First-principles data

| Crystal | Symmetry | Case | Method | Remark | Formation energy E_f [eV] |
|---|---|---|---|---|---|
| CHf2N2Zr | P3m1 | neutral missing Hf atom (next to 3 C and 3 N), 24-atom cell, chemical potentials of the pure elements | r2SCAN+SOC | doubtful: it includes the strain energy of another functional's geometry | 4.5 |